{"compound": "ordered Be₂Ge₀.₅Si₀.₅Se₂", "space_group": "R3m, rhombohedral", "method": "r²SCAN", "density [g/cm³]": 4.13, "energy above competing phases [meV/atom]": 94, "cohesive energy [eV/atom]": 4.04}
{"compound": "Fr₂GeO₃", "space_group": "C2/m, monoclinic", "method": "DD-RSH-CAM with spin-orbit coupling", "computed band gap [eV]": 6.53}
{"compound": "Na2BiTi2NbO3F12", "space_group": "Cc", "method": "r²SCANh", "density [g/cm³]": 3.93}
{"compound": "MgAl2SiN4", "space_group": "I-42m", "method": "HSE06", "computed band gap [eV]": 4.48}
{"compound": "LiAl3GeSb2", "space_group": "Imm2", "system": "carriers: holes", "method": "a thermal average over PBEsol's bands (fitted to HSE06's, with spin-orbit coupling)", "holes' conductivity mass on HSE06's bands [mₑ]": 0.299}
{"compound": "NaMg₂BiSe", "space_group": "P2₁/c, monoclinic", "method": "r²SCAN+rVV10", "magnetic moment [μB per atom]": 0.00}
{"compound": "AgZn₂GaTe₄", "space_group": "I4̄2m, tetragonal", "system": "temperature: 300", "method": "derived from AMSET without the carriers' screening of phonons (r²SCAN's bands fitted to HSE06's, with spin-orbit coupling), and from the phonons' Boltzmann equation (r²SCAN)", "peak figure of merit with holes at 600 K for the lattice scaled from 300 K": 0.39}
{"compound": "Cu2NiSiO4", "space_group": "P2/m", "system": "temperature: 300", "method": "r²SCAN+U", "remark": "without scattering by spins", "lattice thermal conductivity in its best direction at 300 K by the Boltzmann equation in r2SCAN+U [W/(m K)]": 35.41, "mean lattice thermal conductivity with one isotope of each element at 300 K by the Boltzmann equation in r2SCAN+U [W/(m K)]": 26.27, "lattice thermal conductivity along a at 300 K by the Boltzmann equation in r2SCAN+U [W/(m K)]": 18.19, "lattice thermal conductivity along b at 300 K by the Boltzmann equation in r2SCAN+U [W/(m K)]": 23.03, "lattice thermal conductivity along c at 300 K by the Boltzmann equation in r2SCAN+U [W/(m K)]": 33.84}
{"compound": "Rb2TiO3", "space_group": "Cmce", "method": "r²SCAN+U", "highest vibration at Γ, without the longitudinal shift [cm⁻¹]": 856, "share of the strongest infrared line in the strength of all [%]": 31, "strength of the strongest infrared line [km/mol per formula unit]": 1098, "strength per volume of all the infrared lines [km/mol per Å³]": 29.92}
{"compound": "Li₂MgMn₃GeAs₂", "space_group": "Cmme, orthorhombic", "method": "r²SCAN", "magnetic moment [μB per atom]": 0.00}
{"compound": "RaBa₂PbTe₄", "space_group": "Cmmm, orthorhombic", "system": "temperature: 600, bands: hse06, doping: 21", "method": "Boltzmann transport with scattering in proportion to the density of states (r²SCAN's bands fitted to HSE06's, with spin-orbit coupling)", "Seebeck coefficient with 10²¹ electrons per cm³ at 600 K, with scattering in proportion to the density of states [μV/K]": -11, "Seebeck coefficient with 10²¹ holes per cm³ at 600 K, with scattering in proportion to the density of states [μV/K]": 13}
{"compound": "Ba4PdAs2", "space_group": "R-3m", "system": "(0001) surface", "method": "r²SCAN+rVV10", "surface energy [J/m²]": 0.43}